## Co6CrO8 (P-1)
r²SCAN results
largest spin moment on one atom: 2.680 μB

## Mo2SSeTe2 (P3m1)
PBE0 results
remark: doubtful
theoretical band gap: 1.12 eV

## Cd2La (P6/mmm)
r²SCAN results
remark: without LO-TO splitting
highest zone-center phonon frequency: 133 cm-1

## C2GaNb (P63mc)
r2SCAN+rVV10 results
hole mass (harmonic mean over directions): 0.731 m_e

## cupric oxide, 2D form
PBE results
density of states within about 0.2 eV of the Fermi level: 0.469 states/eV per atom

## WP2 (C2/m)
PBEsol results
formation energy: -0.47 eV/atom

## S2SeTeZr2, 2D form
PBE results
ionization energy: 5.61 eV

## 8H-zinc sulfide, uniaxial ε_[0001] = +1.5%, ε_⊥ = 0
HSE06@PBE results
theoretical band gap: 3.07 eV
experimental value: unstrained ZnS (8H, P63mc): band gap = 3.83 eV

## ordered Mg0.75Cd0.25Te (P-43m)
PET-MAD-S 1.6 (machine-learned potential) results
shear modulus (Hill average): 11.50 GPa
Young's modulus (Hill average): 31.17 GPa
elastic constant C11: 44.34 GPa
elastic constant C12: 31.58 GPa
elastic constant C44: 17.06 GPa
Poisson's ratio (Hill average): 0.355

## delafossite CuScO2 (R-3m)
r²SCAN results
shear modulus (Hill average): 49.34 GPa
Young's modulus (Hill average): 133.4 GPa
elastic constant C11: 224.4 GPa
elastic constant C12: 72.45 GPa
elastic constant C13: 105.8 GPa

## HfSe6Zr2 (P-3m1)
PBE results
remark: doubtful
density of states within about 0.2 eV of the Fermi level: 0.392 states/eV per atom

## tin dioxide (P63/mmc)
PBE results
theoretical band gap: 1.67 eV
experimental value: SnO2 (rutile, P42/mnm): band gap = 3.6 eV (direct, low temperature)

## Na2NbO6Ta (C2)
LDA results
theoretical smallest direct gap: 3.936 eV

## C2InV (P63mc)
PET-OMat-S+D3(BJ) (machine-learned potential) results
lowest optical phonon at the zone centre (negative if imaginary): 47.37 cm⁻¹

## Ti3Mo3CN5 (P3m1)
WC results
density of states within about 0.4 eV of the Fermi level: 0.491 states/eV per atom

## ordered Ga0.5Al0.5P (P3m1)
GFN1-xTB (tight binding) results
volume: 21.9 Å³/atom

## CoFe8Mn3 (R32), uniaxial strain ∥ [1-100]: -1.5%
MEAM (force field) results
energy relative to the unstrained cell: 0.734 meV/atom
uniaxial stress, positive in tension: -1.474 GPa

## AlGaIn2O6 (P-6m2)
WC results
mean electron effective mass: 0.22 m_e

## PtPdS4, sheet, +1.5% biaxial strain in its plane
PBE0@PBE results
theoretical smallest direct gap: 2.430 eV

## Si3GeO8 (C2/m)
PBEsol results
mean distance from the Si site to its 6 nearest neighbours: 1.788 Å

## AsAuNSc (R3m), at p = 3 GPa
PBE results
density of states at the Fermi level: 0.555 states/eV per atom
mean Fermi velocity: 5.220 10⁵ m/s

## ordered Sn0.5Ge0.5O2 (P321), at p = 0.5 GPa
PBEsol results
hole mass (harmonic mean over directions): 1.451 m_e

## YIn3O6 (R3)
SevenNet-0 (machine-learned potential) results
formation energy: -2.08 eV/atom

## hexagonal diamond silicon, uniaxial strain ∥ [0001]: +2.4%
PET-OMAD-S (machine-learned potential) results
lowest optical phonon at the zone centre (negative if imaginary): 101.0 cm⁻¹

## ordered Sn0.25Ge0.375Si0.375 (Cm)
PET-MAD-S 1.6 (machine-learned potential) results
lowest optical phonon at the zone centre (negative if imaginary): 43.64 cm⁻¹

## InSb3Se2Te4 (Cm)
PBE+D3(BJ) results
formation energy: -0.19 eV/atom

## C5Ta3W2 (R-3m), (0001) in-plane biaxial strain of -1.5%
PET-MAD-S 1.6 (machine-learned potential) results
energy relative to the unstrained cell: 6.527 meV/atom
mean in-plane stress, positive in tension: -6.472 GPa

## gamma-TeO2 (P212121), +2% biaxial strain in the (100) plane
PBE results
mean electron effective mass: 0.74 m_e

## ordered MgS0.5Te0.5 (P3m1), (0001) in-plane biaxial strain of +2%
HSEsol results
theoretical smallest direct gap: 2.499 eV

## ordered Cd0.5Hg0.5S (Pmm2), (100) in-plane biaxial strain of -3%
Stillinger-Weber (force field) results
volume: 24.1 Å³/atom

## STe2Zn3 (C222), (001) in-plane biaxial strain of -2.4%
PBEsol results
volume: 24.1 Å³/atom

## Al6NbW (P4/mmm), at p = 12 GPa
PBEsol results
density of states within about 0.2 eV of the Fermi level: 0.417 states/eV per atom